HSE06 run on ZnCd4S4Te in I-4 finished: lowest optical phonon at the zone centre (negative if imaginary) = 53.02 cm⁻¹
PBEsol run on Ga3Sb3Se2Te4 in P-1 (remark: without LO-TO splitting) finished: top optical phonon = 144 cm-1
PBEsol run on LiNiO2 (lithium nickel oxide) in P21/c finished: bulk modulus = 132 GPa
r2SCAN run on Cd2Cl2F4InTl in I4mm, at 1 gigapascals finished: change in volume = -2.228 %
PBEsol run on Sc3Pd2Ga3Si (scandium palladium gallium silicide) in P-62m, fixed Sc3Pd2Al3Si cell (remark: doubtful) finished: density of states within about 0.2 eV of the Fermi level = 0.377 states/eV per atom
vdW-DF3-opt1 run on Zr4Te3Se in I4mm finished: volume = 23.5 Å³/atom
HSE06 run on CdSe3TeZn3 in Cm, +1.5% strain applied along the [001] axis finished: computed smallest direct gap = 1.226 eV, energy relative to the unstrained cell = 1.078 meV/atom, uniaxial stress, positive in tension = 0.890 GPa
PBEsol run on LiAuP2 (lithium gold phosphide) in C2/m finished: lowest optical phonon at the zone centre (negative if imaginary) = 95.96 cm⁻¹